Simulation summary

Compound & Space group & Method & Remark & Average electron effective mass [m_e] \\
\hline
ordered Mg$_{0.5}$Hg$_{0.25}$Zn$_{0.25}$Te & No. 121 & DFT (PBEsol) & - & 0.10 \\
SrCa2Cd3Se6 & C2 & DFT (r2SCAN) & - & 0.18 \\
LaSb$_{2}$O$_{4}$I & No. 123 & DFT (r2SCAN) & - & 0.21 \\
ordered In$_{0.8}$Al$_{0.2}$As$_{0.4}$Sb$_{0.6}$ & No. 8 & r2SCAN+rVV10 & doubtful: the gap is so narrow that the bands may be inverted & 0.03 \\